First-principles data

Q: What does GGA-PBEsol give for a P_C center (next to 4 Si) in WSiC2 [P3m1] (under -0.5% of biaxial strain in the (0001) plane (on the ordered crystal's own axes), 1 in 16)?
A: The substitution energy is 0.98 eV.

Task: estimate the GGA-PBE result for a Mg_Ga center in GaAl3N4 [Pm-3m] (1 in 4) (remark: doubtful: it includes the strain energy of another functional's geometry).
Answer: substitution energy -0.51 eV